DFT results

At the PBEsol level, ScTiAs in P4/nmm shows a rigidity modulus of 66 GPa and a modulus of elasticity of 166 GPa.